tantalum bismuth sulfide (Ta3Bi2S6) (P63/mcm), neutral O in an interstitial position (O_i), 44-atom cell, from the pure elements; HSE06 (remark: doubtful: it includes the strain energy of another functional's geometry); formation energy: -0.88 eV
BaSrNCl (R3m), neutral O in an interstitial position (O_i), 28-atom cell; HSE06; largest shift of a host atom: 0.666 Å